According to r²SCAN, AgMgScBr6 [P312, no. 149] (remark: or more) has an effective electron mass mn* in the direction of largest mass of 50 m0.

According to r2SCAN+rVV10, Cd5Zr2Se4Cl10 [P2, no. 3] (remark: or more) has an effective electron mass mn* in the direction of largest mass of 50 m0 and a mh* along the heaviest direction of 50 m0.

According to r2SCAN+rVV10, K2PdO2 [Immm, no. 71] (remark: or more) has an effective electron mass mn* in the direction of largest mass of 50 m0 and a mh* along the heaviest direction of 50 m0.

At the r2SCAN+rVV10 level, TlGe2I5 [I4/mcm, no. 140] (remark: or more) shows an effective electron mass mn* in the direction of largest mass of 50 m0.

According to r2SCAN+rVV10, FeOCl-type TiNBr (remark: or more) has an effective electron mass mn* in the direction of largest mass of 50 m0 and a mh* along the heaviest direction of 50 m0.

According to r2SCAN+U+rVV10, Li2MnBr4 [Cmmm, no. 65] (remark: or more) has an effective electron mass mn* in the direction of largest mass of 50 m0 and a mh* along the heaviest direction of 50 m0.

According to r²SCAN, Ac2Th2O6Te [Cmcm, no. 63] (remark: or more) has an effective electron mass mn* in the direction of largest mass of 50 m0 and a mh* along the heaviest direction of 50 m0.

At the r2SCAN+D4 level, ZrNBr [R-3m, no. 166] (remark: or more) shows an effective electron mass mn* in the direction of largest mass of 50 m0.

According to a calculation of effective masses (r2SCAN on HSE06+D3's structure, without spin-orbit coupling), WO2Br2 [Cc, no. 9] (remark: or more) has an effective electron mass mn* in the direction of largest mass of 50 m0.

At the r2SCAN+rVV10 level, Ca2GaSeBr5 [P3m1, no. 156] (remark: or more) shows an effective electron mass mn* in the direction of largest mass of 50 m0 and a mh* along the heaviest direction of 50 m0.

At the r²SCAN level, Ca2TiO4 [Pmc21] (remark: or more) shows an effective electron mass mn* in the direction of largest mass of 50 m0.

At the r2SCAN+rVV10 level, BaIn2Br4 [Pmn21, no. 31] (remark: or more) shows an effective electron mass mn* in the direction of largest mass of 50 m0.

According to r2SCAN+rVV10, Ge4HBr3·2H2O [P1, no. 1] (remark: or more) has an effective electron mass mn* in the direction of largest mass of 50 m0.

According to a calculation of effective masses (r2SCAN on HSE06's structure, without spin-orbit coupling), Mg3ScO3N [P4/mmm, no. 123] (remark: or more) has an effective electron mass mn* in the direction of largest mass of 50 m0 and a mh* along the heaviest direction of 50 m0.

According to r²SCAN, ordered W0.5Mo0.5Se2 [P-6m2, no. 187] (remark: or more) has an effective electron mass mn* in the direction of largest mass of 50 m0.

At the r2SCAN+D4 level, HfNBr [Pmmn] (remark: or more) shows an effective electron mass mn* in the direction of largest mass of 50 m0 and a mh* along the heaviest direction of 50 m0.

At the r2SCAN+rVV10 level, Tl4V2O7 [R-3m, no. 166] (remark: or more) shows an effective electron mass mn* in the direction of largest mass of 50 m0.

According to r²SCAN, W3Se4S2 [P-6m2] (remark: or more) has an effective electron mass mn* in the direction of largest mass of 50 m0 and a mh* along the heaviest direction of 50 m0.

At the r2SCAN+rVV10 level, Mn3Cl8 [P2, no. 3] (remark: or more) shows an effective electron mass mn* in the direction of largest mass of 50 m0 and a mh* along the heaviest direction of 50 m0.

According to r2SCAN+D4, W2MoSe4S2 [P3m1] (remark: or more) has an effective electron mass mn* in the direction of largest mass of 50 m0 and a mh* along the heaviest direction of 50 m0.

At the r2SCAN+D4 level, WMo2Te6 [P-6m2] (remark: or more) shows an effective electron mass mn* in the direction of largest mass of 50 m0 and a mh* along the heaviest direction of 50 m0.

According to r²SCAN, Li2CaTa2O7 [I4/mmm] (remark: or more) has an effective electron mass mn* in the direction of largest mass of 50 m0.

At the a calculation of effective masses (r2SCAN on HSE06+D3's structure, without spin-orbit coupling) level, Si4CH3Br [P3, no. 143] (remark: or more) shows an effective electron mass mn* in the direction of largest mass of 50 m0.

According to r²SCAN, Ruddlesden-Popper Ba2ZrS4 (remark: or more) has an effective electron mass mn* in the direction of largest mass of 50 m0.